Simulation summary

crystal; symmetry; system; theory; remark; electron effective mass [electron masses]
Cu2ZrSSeTe; C2/m; -; r2SCAN meta-GGA; -; 0.80
NaAgTeI6; R3; -; TASK; doubtful; 2.53
Li4Mg4Bi3As; P-43m; -; PBEsol+D3; -; 0.07
InGa3V4O16; C2; -; mBJ; -; 2.43
Cd4MgZn3S2Te6; Cm; -; r2SCAN meta-GGA; -; 0.15
HfS2; R-3m; sheet, 2 layers; HSE06+D3; -; 0.42
BaSr3Hf2Se8; Pm; -; r2SCAN meta-GGA; -; 0.63
Ag2CdHg3Al2S8; C2; -; r2SCAN meta-GGA; -; 0.17
WMoS3Se; P2/m; isolated sheet, 2L; LAK; doubtful; 0.50
Cd2Zn4STe4Se; Cm; -; r2SCAN meta-GGA; -; 0.12
SrZrSb2O8; Cmmm; -; r2SCAN meta-GGA; -; 0.36
Al4PAsSb2; Cm; -; r2SCAN meta-GGA; -; 0.34
FrK2H3; P-3m1; -; r2SCAN meta-GGA; doubtful; 0.52
Cs2OsO2Cl4; I4/mmm; -; r2SCAN meta-GGA; -; 5.60
Rb3HCl2; P-3m1; -; mBEEF; -; 0.51
K2HfHF5; Amm2; -; rSCAN; -; 1.51
NbIrPb; F-43m; -; HSE06 hybrid DFT; -; 0.27
Rb2K2LiAgAs2; P-1; -; HLE16; -; 0.32
HgZn2Te3; I-4m2; -; r2SCAN meta-GGA; -; 0.07
C3Sn3Si2; Cm; -; HSE06 hybrid DFT; -; 0.31
BaMgLaBiO5; Imm2; -; optPBE-vdW; doubtful; 1.18
Sc2SbAsS6; Pm; -; GLLB-SC; -; 0.74
CrCl2I; Cmcm; -; HSE06 hybrid DFT; not the ground state; 0.44
TlHgInBr6; P312; -; LAK; doubtful; 0.69
BeNa2SiSe4; I-4; -; r2SCAN meta-GGA; -; 0.27
HfZrSn2S8; I-4m2; -; GGA-PBEsol; -; 0.15
GaAl4P2As3; R3m; -; rMGGAC; -; 0.35
GeAs2Te4; R-3m; isolated sheet, 1L; rVV10; -; 0.07
TlO3Br; R3m; -; HSE06 hybrid DFT; -; 2.08
AuI; C2/m; -; HSE06+D3(BJ); -; 0.35
CoTeBr; R3m; -; HSE06 hybrid DFT; -; 0.65
Mg2Hg4S2TeSe3; P1; -; r2SCAN meta-GGA; -; 0.08